Relaxed structures from a DFT study of K on Ga's site in GaAlAs2 (P-4m2)

They can include metastable forms and reference structures, such as a clean host or a free molecule. Learned potentials proposed many of the starting structures, and made any amorphous part.

A periodic cell (Al24As48Ga23K, charge -1, atomic moments summing to 0.6 μB), relaxed in r2SCAN:
96
Lattice="8.0284 0 -11.3381 4.0142 12.0426 -5.6691 8.0284 4.0142 11.3381" pbc="T T T"
As 14.038 12.04 -12.786
As 10.043 12.071 -12.77
As 10.01 7.981 -12.721
Ga 8.016 3.959 -11.266
Ga 12.052 8.007 -11.331
Ga 8.056 12.023 -11.334
Ga 12.044 12.03 -11.349
As 8.1 9.966 -9.988
As 8.039 1.955 -9.948
As 8.02 5.994 -9.888
As 12.044 6.007 -9.902
As 12.065 10.027 -9.919
As 16.055 14.021 -9.935
Al 6.094 2.032 -8.554
Al 9.965 2.038 -8.526
Al 6.02 6.039 -8.498
Al 10.032 6.007 -8.492
Al 10.058 10.025 -8.511
Al 14.071 10.029 -8.507
As 6.627 12.094 -7.557
As 6.049 4.025 -7.121
As 10.07 4.013 -7.072
As 10.033 8.028 -7.094
As 14.049 8.023 -7.097
As 6.009 8.066 -7.08
As 10.159 12.029 -7.084
As 14.105 12.042 -7.096
Ga 8.043 4.017 -5.685
Ga 8.026 8.03 -5.673
Ga 12.037 8.02 -5.676
K 4.595 11.392 -5.676
Ga 12.132 12.025 -5.656
Ga 16.096 12.041 -5.662
Ga 8.157 12.072 -5.686
Ga 12.059 4.011 -5.648
As 4.052 2.023 -4.298
As 8.036 2.006 -4.26
As 8.029 6.025 -4.25
As 12.043 6.035 -4.25
As 8.009 10.048 -4.256
As 16.047 14.071 -4.27
As 4.027 5.892 -4.25
As 12.053 10.02 -4.239
As 16.061 10.032 -4.244
As 12.056 14.036 -4.237
As 3.972 9.379 -3.749
Al 6.035 1.99 -2.843
Al 10.043 2.007 -2.845
Al 2.019 6.005 -2.838
Al 6.031 5.992 -2.829
Al 10.037 6.016 -2.838
Al 14.023 5.967 -2.807
Al 10.032 10.028 -2.838
Al 14.055 10.005 -2.818
Al 10.033 14.046 -2.842
Al 14.064 14.037 -2.83
Al 17.962 14.03 -2.751
Al 6.071 9.946 -2.721
As 1.986 4.031 -1.396
As 6.017 3.988 -1.415
As 10.01 4.01 -1.427
As 14.055 4.016 -1.417
As 10.054 8.021 -1.417
As 14.073 8.004 -1.414
As 10.033 12.039 -1.43
As 14.042 12.025 -1.422
As 6.096 7.947 -1.332
Ga 12.067 4.029 -0.074
Ga 4.005 4.003 -0.005
Ga 8.025 3.991 -0.001
Ga 12.071 8.017 0
Ga 8.013 12.03 -0.025
Ga 12.036 12.041 0.002
Ga 16.05 11.956 0.004
Ga 8.091 7.976 0.061
As 4.001 2.012 1.433
As 12.067 6.01 1.415
As 8.046 10.031 1.422
As 12.046 10.036 1.424
As 12.036 14.053 1.432
As 8.057 5.974 1.461
Al 14.123 14.015 2.721
Al 6.029 6.004 2.842
Al 10.078 5.993 2.839
Al 10.043 10.039 2.84
Al 10 14.113 2.848
As 10.035 8.016 4.231
As 10.053 12.057 4.24
As 6.035 4.003 4.258
As 10.059 3.998 4.263
Ga 12.081 7.984 5.599
Ga 8.049 4.012 5.678
Ga 8.029 8.021 5.663
Ga 12.024 11.901 5.687
As 8.008 6.028 7.093
Al 10.058 6.131 8.423

A periodic cell (Al24As48Ga23K, charge -2), relaxed in r2SCAN:
96
Lattice="8.0284 0 -11.3381 4.0142 12.0426 -5.6691 8.0284 4.0142 11.3381" pbc="T T T"
Al 9.988 9.939 -14.077
As 10.044 12.032 -12.791
As 14.042 12.019 -12.798
As 9.955 7.941 -12.664
Ga 12.045 12.007 -11.364
Ga 8.037 3.967 -11.282
Ga 7.993 7.941 -11.269
Ga 12.043 7.983 -11.334
Ga 8.061 11.97 -11.336
As 8.05 2.006 -9.916
As 8.003 5.976 -9.864
As 12.044 5.982 -9.897
As 8.052 9.969 -9.931
As 12.053 10.008 -9.919
As 16.038 13.99 -9.941
Al 6.099 2.029 -8.536
Al 9.989 2.031 -8.517
Al 6.011 6.006 -8.468
Al 10.029 5.992 -8.484
Al 10.043 10.017 -8.509
Al 14.063 10.013 -8.506
Al 6.08 10.093 -8.505
Al 14.046 14.029 -8.508
As 6.133 12.071 -7.172
As 6.004 3.994 -7.081
As 10.062 4.002 -7.053
As 6.017 8.047 -7.098
As 10.017 8.017 -7.097
As 14.05 8.011 -7.085
As 10.104 12.017 -7.085
As 14.087 12.021 -7.087
Ga 4.022 3.887 -5.682
Ga 8.022 3.995 -5.674
Ga 4.028 7.865 -5.653
Ga 8.009 8.022 -5.661
Ga 12.02 8.019 -5.686
Ga 8.047 12.046 -5.739
Ga 12.087 12.013 -5.663
Ga 16.092 12.03 -5.656
Ga 12.052 4 -5.634
K 4.001 11.298 -5.355
As 4.04 1.929 -4.272
As 8.028 1.974 -4.258
As 4.011 5.841 -4.272
As 12.022 6.041 -4.262
As 8.027 10.041 -4.257
As 16.071 14.053 -4.254
As 8.014 6.005 -4.244
As 12.052 10.009 -4.236
As 16.069 10.016 -4.24
As 12.048 14.011 -4.227
As 4.021 9.033 -3.548
Al 14.017 6.012 -2.85
Al 2.055 1.977 -2.849
Al 6.028 1.974 -2.837
Al 2.028 5.993 -2.821
Al 6.001 6.001 -2.824
Al 10.023 6.005 -2.829
Al 10.029 10.007 -2.832
Al 14.059 10.009 -2.817
Al 10.024 14.024 -2.828
Al 14.069 14.021 -2.825
Al 6.083 9.93 -2.745
As 13.923 4.04 -1.536
As 1.99 3.986 -1.421
As 5.997 3.983 -1.416
As 9.976 3.991 -1.418
As 10.051 8.003 -1.395
As 14.075 8.01 -1.41
As 10.027 12.013 -1.414
As 14.043 12.015 -1.403
As 6.119 7.944 -1.305
Ga 12.03 4.012 -0.071
Ga 3.987 3.974 0.004
Ga 7.992 3.968 0.007
Ga 12.072 7.998 0.012
Ga 7.998 11.999 -0.021
Ga 12.033 12.041 0.016
Ga 8.088 7.934 0.097
As 4.009 1.973 1.431
As 12.067 5.986 1.427
As 8.05 10.004 1.435
As 12.048 10.02 1.429
As 8.057 5.931 1.489
As 12.051 14.037 1.455
Al 9.99 14.087 2.823
Al 6.022 5.987 2.859
Al 10.076 5.975 2.856
Al 10.049 10.032 2.852
As 10.038 8 4.241
As 10.059 12.053 4.248
As 6.032 3.983 4.273
As 10.058 3.975 4.268
Ga 8.046 3.991 5.694
Ga 8.037 7.999 5.678
As 8.037 6.005 7.105

A periodic cell (Al24As48Ga23K, atomic moments summing to 1.1 μB), relaxed in r2SCAN:
96
Lattice="8.0284 0 -11.3381 4.0142 12.0426 -5.6691 8.0284 4.0142 11.3381" pbc="T T T"
Al 10.083 10.007 -14.206
As 10.042 8.018 -12.768
As 10.043 12.02 -12.768
As 14.037 12.028 -12.77
Ga 12.046 8.037 -11.344
Ga 12.04 12.061 -11.34
As 8.069 10.037 -9.973
As 12.04 6.031 -9.913
As 8.026 6.133 -9.894
As 12.059 10.047 -9.923
As 16.059 14.044 -9.921
As 7.985 2.649 -9.422
Al 10.045 6.053 -8.491
Al 10.054 10.047 -8.519
Al 14.063 10.051 -8.505
Al 10.104 2.078 -8.36
As 6.636 12.004 -7.555
As 6.003 8.03 -7.059
As 14.044 8.044 -7.093
As 10.03 8.06 -7.091
As 10.147 12.055 -7.099
As 14.095 12.055 -7.091
As 5.997 4.075 -7.044
As 10.081 4.098 -6.998
Ga 8.025 8.044 -5.671
Ga 12.036 8.062 -5.677
Ga 8.174 12.018 -5.651
Ga 12.122 12.062 -5.651
Ga 16.091 12.059 -5.658
Ga 8.025 4.043 -5.635
Ga 12.087 4.056 -5.593
Ga 3.997 8.062 -5.604
As 4.074 2.049 -4.312
As 8.038 2.018 -4.243
As 4 6.029 -4.22
As 8.021 6.051 -4.227
As 12.037 6.088 -4.234
As 4.015 10.034 -4.242
As 8.005 10.032 -4.225
As 16.053 10.038 -4.245
As 12.043 10.053 -4.24
As 12.038 14.068 -4.238
As 16.071 14.065 -4.245
Al 6.037 2.032 -2.83
Al 10.048 2.025 -2.829
Al 6.01 6.039 -2.817
Al 10.033 6.036 -2.819
Al 14.012 5.971 -2.805
Al 5.95 9.99 -2.835
Al 10.03 10.037 -2.832
Al 14.049 10.038 -2.83
Al 18.051 10.026 -2.827
Al 14.061 14.059 -2.847
As 1.991 3.991 -1.401
As 6.006 4.028 -1.411
As 10.01 4.027 -1.414
As 14.034 4.014 -1.421
As 6.051 8.024 -1.382
As 10.038 8.041 -1.405
As 14.045 8.025 -1.421
As 10.021 12.044 -1.424
As 14.042 12.053 -1.43
Ga 12.059 4.005 -0.051
Ga 16.073 12.075 -0.052
K 0.545 0.568 0.019
Ga 4.007 4.024 0.01
Ga 8.015 4.026 0.003
Ga 8.044 8.028 0.034
Ga 12.047 8.041 0.012
Ga 16.025 8.179 0.001
Ga 8.011 12.049 -0.005
Ga 12.032 12.049 -0.008
As 3.988 2.006 1.422
As 8.026 6.02 1.442
As 12.02 6.018 1.405
As 12.035 10.047 1.424
As 8.041 10.05 1.426
As 12.013 14.052 1.418
Al 14.066 13.932 2.733
Al 6.014 2.011 2.844
Al 6.018 6.029 2.845
Al 10.034 6.028 2.84
Al 14.034 10.065 2.842
Al 13.917 6.05 2.937
Al 10.036 10.063 2.852
Al 10.008 14.095 2.867
As 10.037 4.019 4.244
As 10.024 8.042 4.246
As 6.021 4.023 4.258
As 10.056 12.062 4.259
Ga 12.048 4.027 5.641
Ga 8.039 4.015 5.668
Ga 8.018 8.033 5.672
Ga 12.02 8.096 5.673
As 8.003 6.02 7.096
Al 10.081 6.092 8.384

A periodic cell (Al24As48Ga23K, charge +2, atomic moments summing to 1.1 μB), relaxed in r2SCAN:
96
Lattice="8.0284 0 -11.3381 4.0142 12.0426 -5.6691 8.0284 4.0142 11.3381" pbc="T T T"
Al 10.012 5.961 -14.142
As 14.065 12.05 -12.755
As 10.043 8.013 -12.712
As 10.059 12.017 -12.736
Ga 12.08 8.013 -11.314
Ga 12.071 12.048 -11.323
As 12.074 5.997 -9.922
As 8.049 6.06 -9.851
As 12.082 10.028 -9.923
As 16.07 14.054 -9.908
As 8.002 10.44 -9.597
As 7.987 2.453 -9.548
Al 10.102 6.05 -8.488
Al 14.081 10.034 -8.482
Al 14.087 14.059 -8.485
Al 10.123 2.052 -8.424
Al 10.163 10.081 -8.421
As 6.833 11.803 -7.814
As 6.04 4.044 -7.065
As 10.078 8.045 -7.072
As 14.069 8.025 -7.076
As 14.144 12.045 -7.081
As 10.311 12.104 -7.077
As 10.106 4.069 -7.048
As 6.016 7.92 -7.023
Ga 8.314 11.966 -5.754
Ga 4.039 0.139 -5.692
Ga 8.07 4.024 -5.668
Ga 8.072 8.002 -5.666
Ga 12.105 4.037 -5.615
Ga 12.086 8.033 -5.639
Ga 16.112 12.041 -5.643
Ga 12.223 12.075 -5.596
As 8.09 2.019 -4.26
As 4.15 2.157 -4.334
As 8.035 10.024 -4.283
As 16.045 14.058 -4.25
As 4.011 6.029 -4.18
As 8.059 6.015 -4.238
As 12.091 6.04 -4.208
As 12.066 10.046 -4.229
As 16.061 10.028 -4.227
As 12.07 14.08 -4.211
As 3.982 9.819 -4.082
Al 10.03 14.03 -2.856
Al 6.109 2.056 -2.844
Al 6.056 6.032 -2.824
Al 10.068 6.012 -2.821
Al 14.076 5.952 -2.757
Al 6.058 10.034 -2.808
Al 10.041 10.02 -2.846
Al 14.059 10.019 -2.819
Al 17.996 14.032 -2.805
Al 14.073 14.097 -2.819
As 10.007 12.025 -1.453
As 2.024 3.907 -1.409
As 6.061 4.032 -1.41
As 10.053 4.016 -1.406
As 6.05 8.026 -1.401
As 10.047 8.025 -1.425
As 14.048 8.02 -1.407
As 13.989 12.071 -1.42
As 14.138 3.995 -1.315
Ga 16.004 11.821 -0.142
K 0.913 0.258 0.009
Ga 4.051 3.998 -0.014
Ga 8.063 4.028 0.016
Ga 12.091 4.014 -0.031
Ga 8.065 8.034 0.019
Ga 12.039 8.02 0.01
Ga 16.044 8.091 -0.02
Ga 11.969 12.006 -0.005
Ga 8.042 12.052 0.016
As 4.006 1.95 1.345
As 8.038 6.029 1.431
As 12.018 6.011 1.418
As 8.033 10.044 1.418
As 12.024 10.021 1.421
As 11.932 14.026 1.369
Al 6.044 6.022 2.846
Al 10.035 6.045 2.846
Al 10.021 10.044 2.84
Al 14.019 10.002 2.824
Al 13.842 13.769 2.785
Al 13.928 6.024 2.922
Al 10 14.106 2.9
As 6.023 4 4.229
As 10.049 12.046 4.247
As 10.056 4.044 4.269
As 10.033 8.051 4.257
Ga 8.031 4.016 5.647
Ga 12.05 8.147 5.631
Ga 8.038 8.017 5.694
Ga 12.004 11.995 5.685
As 8.03 5.991 7.103
Al 10.154 6.035 8.3

A periodic cell (Al24As48Ga23K, charge -1, atomic moments summing to 0.5 μB), relaxed in r2SCAN:
96
Lattice="8.0284 0 -11.3381 4.0142 12.0426 -5.6691 8.0284 4.0142 11.3381" pbc="T T T"
As 14.039 12.042 -12.786
As 10.041 12.069 -12.775
As 10.014 7.977 -12.728
Ga 12.042 12.027 -11.353
Ga 8.016 3.967 -11.263
Ga 8.029 7.942 -11.34
Ga 12.051 8.005 -11.33
Ga 8.054 12.021 -11.338
As 8.092 9.963 -9.989
As 8.039 1.964 -9.944
As 8.02 6.004 -9.887
As 12.048 6.001 -9.905
As 12.061 10.025 -9.921
As 16.054 14.016 -9.938
Al 6.094 2.036 -8.551
Al 9.968 2.042 -8.524
Al 6.019 6.041 -8.498
Al 10.036 6.006 -8.493
Al 10.053 10.025 -8.512
Al 14.071 10.031 -8.511
As 6.627 12.089 -7.548
As 6.041 4.029 -7.119
As 10.069 4.013 -7.067
As 10.033 8.026 -7.098
As 14.051 8.029 -7.096
As 6.013 8.061 -7.082
As 10.164 12.032 -7.09
As 14.112 12.039 -7.097
Ga 8.037 4.012 -5.684
Ga 8.029 8.03 -5.673
Ga 12.036 8.021 -5.677
K 4.574 11.405 -5.683
Ga 12.136 12.031 -5.657
Ga 16.099 12.044 -5.656
Ga 8.164 12.068 -5.685
Ga 12.059 4.013 -5.644
As 4.052 2.014 -4.301
As 8.037 1.998 -4.261
As 4.023 5.894 -4.256
As 8.029 6.02 -4.253
As 12.044 6.036 -4.251
As 8.011 10.044 -4.255
As 16.045 14.066 -4.261
As 12.055 10.02 -4.245
As 16.064 10.027 -4.249
As 12.049 14.036 -4.236
As 3.978 9.386 -3.756
Al 6.034 1.996 -2.844
Al 10.043 2.008 -2.843
Al 2.017 6.001 -2.838
Al 6.029 5.996 -2.832
Al 10.037 6.018 -2.838
Al 14.023 5.977 -2.806
Al 10.034 10.026 -2.839
Al 14.058 10.011 -2.822
Al 10.032 14.047 -2.833
Al 14.057 14.037 -2.829
Al 17.968 14.027 -2.753
Al 6.072 9.951 -2.721
As 1.982 4.023 -1.398
As 6.016 3.993 -1.416
As 10.012 4.011 -1.424
As 14.045 4.022 -1.422
As 10.054 8.022 -1.413
As 14.074 8.014 -1.413
As 10.031 12.033 -1.429
As 14.048 12.024 -1.42
As 6.095 7.949 -1.334
Ga 12.066 4.026 -0.064
Ga 4.003 3.998 -0.006
Ga 8.023 3.991 -0.002
Ga 12.073 8.011 0.005
Ga 8.011 12.028 -0.025
Ga 12.037 12.044 0
Ga 8.09 7.972 0.065
As 4.003 2.005 1.434
As 12.064 6.004 1.423
As 8.048 10.026 1.417
As 12.046 10.034 1.417
As 12.034 14.051 1.432
As 8.056 5.967 1.464
Al 14.12 14.017 2.727
Al 6.029 6.009 2.847
Al 10.074 6.002 2.846
Al 10.046 10.042 2.837
Al 9.998 14.116 2.849
As 10.04 8.025 4.237
As 10.053 12.057 4.239
As 6.037 4.006 4.263
As 10.061 3.998 4.257
Ga 12.082 7.977 5.605
Ga 8.055 4.012 5.677
Ga 8.03 8.017 5.666
Ga 12.027 11.905 5.685
As 8.01 6.021 7.095
Al 10.063 6.121 8.424

A periodic cell (Al24As48Ga23K, charge +1, atomic moments summing to 0.5 μB), relaxed in r2SCAN:
96
Lattice="8.0284 0 -11.3381 4.0142 12.0426 -5.6691 8.0284 4.0142 11.3381" pbc="T T T"
As 10.06 12.084 -12.771
As 14.048 12.098 -12.796
As 10.019 8.027 -12.698
Ga 12.066 12.072 -11.351
Ga 8.014 3.981 -11.308
Ga 12.072 8.035 -11.31
As 16.051 14.061 -9.952
As 8.004 2.08 -9.861
As 8.035 6.027 -9.862
As 12.059 6.015 -9.931
As 12.075 10.062 -9.932
As 8.018 10.486 -9.624
Al 6.034 2.069 -8.519
Al 9.991 2.094 -8.525
Al 10.081 6.059 -8.495
Al 14.081 10.055 -8.502
Al 10.158 10.11 -8.425
As 6.848 11.857 -7.852
As 6.039 4.058 -7.098
As 10.097 4.066 -7.081
As 14.066 8.045 -7.098
As 10.065 8.067 -7.091
As 10.3 12.134 -7.083
As 14.134 12.069 -7.1
As 6.01 7.973 -7.048
Ga 8.292 12.034 -5.761
Ga 8.064 4.053 -5.703
Ga 8.062 8.035 -5.677
Ga 12.076 8.046 -5.66
K 4.863 11.744 -5.733
Ga 16.107 12.053 -5.663
Ga 12.075 4.058 -5.647
Ga 12.214 12.1 -5.608
As 8.08 2.045 -4.283
As 4.133 2.188 -4.346
As 8.051 6.041 -4.258
As 8.015 10.061 -4.299
As 16.045 14.081 -4.279
As 4.006 6.029 -4.203
As 12.078 6.059 -4.235
As 16.055 10.046 -4.246
As 12.061 10.061 -4.248
As 12.068 14.101 -4.218
As 3.966 9.611 -3.892
Al 6.1 2.083 -2.865
Al 10.031 10.043 -2.866
Al 10.065 2.04 -2.843
Al 6.053 6.047 -2.839
Al 10.06 6.032 -2.842
Al 14.056 5.964 -2.781
Al 6.082 10.032 -2.755
Al 14.053 10.016 -2.831
Al 18.035 10 -2.815
Al 14.078 14.111 -2.836
Al 17.937 14.059 -2.761
As 9.997 12.046 -1.472
As 2.005 3.951 -1.419
As 10.049 4.035 -1.424
As 14.136 4.011 -1.369
As 6.054 4.052 -1.42
As 6.065 8.017 -1.379
As 10.042 8.045 -1.444
As 14.063 8.026 -1.418
As 13.992 12.078 -1.442
Ga 12.106 4.045 -0.068
Ga 15.987 11.785 -0.133
Ga 4.032 4.012 -0.033
Ga 8.064 4.046 -0.001
Ga 8.077 8.033 0.027
Ga 12.048 8.019 -0.017
Ga 11.97 12.019 -0.033
Ga 8.012 12.064 -0.024
As 11.926 14.036 1.35
As 3.984 1.986 1.352
As 8.05 6.034 1.437
As 12.058 6.024 1.406
As 12.026 10.034 1.395
As 8.036 10.062 1.4
Al 13.873 13.807 2.724
Al 6.001 2.014 2.794
Al 6.037 6.035 2.83
Al 10.067 6.055 2.82
Al 14.016 10.027 2.815
Al 10.027 10.057 2.818
Al 9.966 14.14 2.857
As 6.019 4.019 4.22
As 10.032 8.062 4.235
As 10.039 12.073 4.214
As 10.06 4.061 4.252
Ga 8.033 4.027 5.632
Ga 12.078 4.2 5.616
Ga 12.066 8.153 5.593
Ga 8.037 8.029 5.674
Ga 11.99 11.985 5.655
As 8.023 6.007 7.083
Al 10.138 6.082 8.302

A periodic cell (Al24As48Ga23K, charge -2), relaxed in r2SCAN:
96
Lattice="8.0284 0 -11.3381 4.0142 12.0426 -5.6691 8.0284 4.0142 11.3381" pbc="T T T"
Al 10.104 9.979 -14.202
Al 10.021 6.01 -14.143
As 10.048 12.031 -12.805
As 14.031 12.024 -12.797
As 10.027 8.017 -12.748
Ga 12.037 12.057 -11.36
Ga 8.035 4.154 -11.332
Ga 12.041 8.024 -11.336
K 8.018 0.685 -10.986
As 12.03 6.019 -9.902
As 8.027 6.176 -9.945
As 12.055 10.047 -9.924
As 8.052 10.091 -9.946
As 16.054 14.018 -9.94
As 8.04 2.988 -9.224
Al 6.046 6.026 -8.496
Al 10.012 6.02 -8.495
Al 6.065 10.047 -8.525
Al 14.059 10.038 -8.505
Al 10.043 10.066 -8.52
Al 5.975 2.087 -8.414
Al 10.097 2.084 -8.405
As 6.127 12 -7.179
As 6.017 8.034 -7.095
As 14.041 8.029 -7.092
As 10.019 8.056 -7.112
As 14.083 12.048 -7.09
As 10.096 12.055 -7.079
As 5.939 4.082 -6.995
As 10.131 4.076 -6.979
Ga 4.043 0.035 -5.687
Ga 8.03 4.045 -5.67
Ga 8.016 8.044 -5.673
Ga 12.017 8.059 -5.692
Ga 8.038 12.024 -5.737
Ga 16.092 12.047 -5.668
Ga 12.084 12.056 -5.666
Ga 3.975 4.08 -5.596
Ga 12.095 4.067 -5.571
Ga 4.027 8.046 -5.624
As 4.042 2.041 -4.274
As 8.034 2.022 -4.258
As 16.083 14.059 -4.254
As 8.017 6.045 -4.229
As 3.988 6.055 -4.191
As 12.044 6.109 -4.223
As 4.03 9.985 -4.232
As 8.019 10.046 -4.246
As 12.047 10.05 -4.241
As 16.058 10.03 -4.248
As 12.042 14.067 -4.24
Al 2.068 1.928 -2.853
Al 5.975 9.977 -2.851
Al 14.069 14.053 -2.856
Al 6.029 2.004 -2.841
Al 10.042 2.01 -2.846
Al 6.009 6.025 -2.811
Al 10.028 6.03 -2.824
Al 14.027 5.978 -2.829
Al 10.025 10.03 -2.844
Al 14.056 10.024 -2.83
As 13.937 3.972 -1.538
As 1.999 3.97 -1.435
As 5.992 4.007 -1.414
As 9.983 4.015 -1.421
As 6.048 8.017 -1.38
As 10.043 8.034 -1.406
As 14.062 8.012 -1.419
As 10.033 12.04 -1.43
As 14.045 12.054 -1.439
Ga 12.041 3.99 -0.08
Ga 3.985 4.006 0.01
Ga 7.995 4.022 -0.003
Ga 8.043 8.022 0.031
Ga 12.061 8.022 0.012
Ga 8.001 12.032 -0.035
Ga 12.044 12.045 -0.006
Ga 16.062 12.142 -0.023
As 4.007 1.988 1.413
As 8.036 6.018 1.448
As 12.063 5.995 1.405
As 8.04 10.046 1.43
As 12.056 10.037 1.429
As 12.051 14.041 1.425
Al 6.008 2.011 2.833
Al 6.014 6.01 2.846
Al 10.063 6.016 2.835
Al 10.046 10.037 2.847
Al 10.011 14.038 2.814
As 10.056 4.013 4.244
As 6.032 4.013 4.272
As 10.03 8.027 4.255
As 10.067 12.039 4.253
Ga 8.051 4.007 5.678
Ga 8.023 8.007 5.675
As 8.039 6.011 7.109

A periodic cell (Al12As24Ga11K, charge -2), relaxed in r2SCAN with forces of up to 0.17 eV/Å left:
48
Lattice="-4.0142 -8.0284 -5.6691 4.0142 -8.0284 5.6691 -8.0284 4.0142 5.6691" pbc="T T T"
Al -1.98 -10.071 -2.785
Al -5.923 -5.952 -2.771
Al -1.99 -5.938 -2.753
As -1.997 -12.104 -1.425
As -5.983 -8.011 -1.391
As -1.981 -8.01 -1.425
As -1.971 -3.907 -1.388
As -5.981 -3.96 -1.346
Ga -3.98 -12.053 0.023
Ga -0.039 -12.139 0.027
Ga -7.985 -8.02 0.038
Ga -3.965 -8.002 0.019
Ga -0.009 -8.02 0.011
Ga -8.001 -3.971 0.036
Ga -3.964 -3.969 0.046
As -0.066 -10.101 1.311
As -0.052 -5.938 1.301
As -3.97 -10.014 1.416
As -7.995 -6.002 1.455
As -3.983 -5.999 1.458
As -8.012 -1.982 1.504
As -3.958 -1.985 1.498
As 0.072 -13.981 1.557
As 0.065 -2.054 1.554
Al 1.902 -10.055 2.743
Al 1.923 -5.969 2.72
Al -5.938 -10.071 2.867
Al -1.975 -10.003 2.87
Al -5.998 -6.02 2.872
Al -1.961 -6.039 2.871
Al -5.984 -1.97 2.886
Al -1.911 -2.041 2.904
As 0.97 -8.009 3.56
As -5.908 -12.019 4.256
As -6.062 -8.041 4.261
As -2.15 -8.019 4.331
As -6.007 -4 4.274
As -2.007 -4.043 4.311
As -5.974 0.049 4.27
K 3.333 -8.013 5.262
Ga -4.116 -8.017 5.738
Ga -0.105 -8.024 5.72
Ga -4.013 -4.03 5.726
Ga -8.001 0.122 5.692
As 0.079 -6.021 7.125
As -3.986 -2.01 7.135
As -4.006 -6.01 7.173
Al -1.91 -5.947 8.543

A periodic cell (Al12As24Ga11K, atomic moments summing to 1.1 μB), relaxed in r2SCAN:
48
Lattice="-4.0142 -8.0284 -5.6691 4.0142 -8.0284 5.6691 -8.0284 4.0142 5.6691" pbc="T T T"
Al -6.036 -5.982 -2.727
As -1.989 -12.124 -1.42
As -5.975 -8.057 -1.431
As -1.966 -8.067 -1.435
As -1.933 -3.96 -1.355
As -6.02 -3.974 -1.349
Ga -7.979 -8.055 0.004
Ga -3.967 -8.043 -0.014
Ga -8.075 -4.039 -0.007
Ga -3.977 -4.015 0.015
As -0.011 -10.044 1.347
As -0.025 -5.998 1.338
As -3.979 -10.062 1.373
As -7.994 -6.05 1.422
As -3.99 -6.04 1.404
As -7.987 -2.031 1.429
As -3.951 -2.019 1.433
As 0.077 -2.054 1.507
As 0.092 -13.523 1.844
Al -5.942 -10.14 2.834
Al -2.002 -10.068 2.814
Al -9.991 -6.088 2.847
Al -5.993 -6.055 2.82
Al -1.993 -6.031 2.819
Al -1.915 -2.064 2.845
Al -5.972 -2.017 2.832
Al -9.877 -1.981 2.952
As 1.34 -8.075 3.697
As -6.015 -12.084 4.243
As -6.004 -8.082 4.208
As -2.107 -8.052 4.216
As -5.987 -4.04 4.222
As -5.965 -0.018 4.242
As -2.003 -4.057 4.259
Ga -8.006 -8.023 5.596
Ga -7.993 -4.001 5.632
Ga -4.054 -8.06 5.681
Ga -0.136 -8.079 5.655
K 3.368 -7.613 5.669
Ga -4.004 -4.053 5.668
Ga 0.011 -4.055 5.657
Ga -7.948 0.098 5.688
As -3.954 -6.055 7.088
As 0.066 -6.069 7.062
As -3.956 -2.049 7.081
Al -6.034 -1.949 8.347
Al -6.01 -6.15 8.379
Al -1.925 -6.014 8.522

A periodic cell (Al24As48Ga23K, atomic moments summing to 1.1 μB), relaxed in r2SCAN:
96
Lattice="8.0284 0 -11.3381 4.0142 12.0426 -5.6691 8.0284 4.0142 11.3381" pbc="T T T"
Al 10.103 9.968 -14.189
As 10.042 12.016 -12.794
As 14.027 11.995 -12.797
As 10.016 8.005 -12.741
Ga 8.054 4.15 -11.375
Ga 12.047 8.023 -11.356
Ga 12.036 12.039 -11.358
As 16.016 13.999 -9.997
As 12.044 6.024 -9.921
As 8.019 6.111 -9.915
As 12.049 10.034 -9.936
As 8.027 10.065 -9.935
As 8.084 2.61 -9.479
Al 6.018 6.05 -8.5
Al 10.04 6.033 -8.517
Al 14.058 10.036 -8.528
Al 6.048 10.097 -8.485
Al 10.035 10.06 -8.537
Al 14.038 14.032 -8.533
Al 10.169 2.02 -8.418
Al 5.964 2.063 -8.398
As 10.064 4.058 -7.051
As 14.047 8.035 -7.112
As 6.013 8.052 -7.102
As 10.007 8.052 -7.131
As 6.01 12.045 -7.081
As 10.052 12.041 -7.092
As 14.057 12.04 -7.107
As 5.986 4.079 -7.035
Ga 8.03 4.025 -5.657
Ga 12.071 4.029 -5.66
Ga 8.013 8.042 -5.684
Ga 12.011 8.078 -5.738
Ga 8.001 12.022 -5.733
Ga 12.052 12.046 -5.686
Ga 16.062 12.036 -5.697
Ga 4.034 8.034 -5.632
As 4.024 2.015 -4.279
As 8.016 2.007 -4.266
As 8.013 6.039 -4.25
As 11.991 6.089 -4.311
As 8.028 10.04 -4.259
As 12.047 10.042 -4.262
As 16.064 10.032 -4.265
As 12.049 14.048 -4.255
As 16.087 14.036 -4.258
As 3.999 6.02 -4.238
As 4.033 9.969 -4.217
Al 14.016 6.098 -2.963
Al 5.997 9.971 -2.868
Al 10.034 10.03 -2.861
Al 14.059 10.031 -2.86
Al 14.065 14.045 -2.859
Al 2.055 1.93 -2.831
Al 6.013 1.992 -2.846
Al 6.005 6.015 -2.833
Al 10.015 6.034 -2.845
Al 10.043 14.039 -2.849
As 13.408 3.971 -1.941
As 9.918 4.008 -1.452
As 2.009 3.99 -1.447
As 5.98 4.002 -1.434
As 6.045 8.008 -1.406
As 10.036 8.031 -1.426
As 14.054 8.019 -1.425
As 10.04 12.032 -1.442
As 14.052 12.04 -1.446
Ga 8.006 11.987 -0.068
Ga 3.99 4.012 0.003
Ga 7.95 4.009 0.004
Ga 11.893 3.98 -0.015
K 15.446 4.476 0.038
Ga 8.036 8.005 0.012
Ga 12.037 8.038 -0.011
Ga 12.05 12.039 -0.024
Ga 16.05 12.099 -0.012
As 4.039 1.991 1.395
As 8.038 6.009 1.433
As 12.072 6.011 1.391
As 8.04 10.026 1.408
As 12.05 10.038 1.414
As 12.074 14.047 1.4
Al 10.017 13.908 2.709
Al 6.021 6.02 2.829
Al 10.055 5.997 2.824
Al 10.042 10.025 2.826
As 6.025 4.01 4.234
As 10.046 4.002 4.236
As 10.035 8.012 4.229
As 10.06 12.017 4.254
Ga 8.028 4.01 5.648
Ga 12.055 4.02 5.648
Ga 8.027 8.02 5.649
Ga 12.007 8.044 5.7
As 8.059 6.016 7.078
Al 10.031 10.03 8.504
